Calculated properties

At the r²SCAN+U level, CuBe2O2F (R-3m, no. 166) shows a crystallographic density D_x of 4.36 g/cm3 and a decomposition energy ΔE_d (compound minus competing phases) of 13 meV atom⁻¹.

According to HSE06, GeRe2O6 (P42/mnm, no. 136) has a calculated minimum vertical gap between the valence and conduction bands of 2.39 eV.

According to HSE06, MnGe7O16 (Immm, no. 71) has a net spin moment of 0.00 Bohr magnetons per atom.

According to r²SCAN+rVV10, the lead sulfide PbS2 (C2/c, no. 15) has a calculated VBM–CBM gap of 1.12 eV.